formula  system  theory  remark  result
N on O's site near the interface of amorphous HfO2 on amorphous InGa3Zn2O8  2.3 Å into the amorphous InGa3Zn2O8 from interface 1, at a site bonded to 2 Ga + 1 In  r2SCAN  one site in one model; the glass itself may hold the carrier; includes a wider rearrangement of the stack; not converged with the cell's size; its depth differs with its charge; the same calculation in HSE06 missed its lab check  E(+5/+4) − E<sub>V</sub>, with E<sub>V</sub> of amorphous InGa<sub>3</sub>Zn<sub>2</sub>O<sub>8</sub> 0.19 eV; E(+4/+1) − E<sub>V</sub>, with E<sub>V</sub> of amorphous InGa<sub>3</sub>Zn<sub>2</sub>O<sub>8</sub> 1.35 eV
interstitial O near the interface of amorphous Al2O3 on amorphous InGa3Zn2O8  0.2 Å into the amorphous InGa3Zn2O8 from interface 1, bonded to 1 O at charge +2, bonded to 2 Ga + 2 Zn at charge -2  TASK  one site in one model; a metastable level in HSE06; the glass itself may hold the carrier; includes a wider rearrangement of the stack; its depth differs with its charge; the same calculation in HSE06 missed its lab check  E(+1/-1) − E<sub>V</sub>, with E<sub>V</sub> of amorphous InGa<sub>3</sub>Zn<sub>2</sub>O<sub>8</sub> 0.69 eV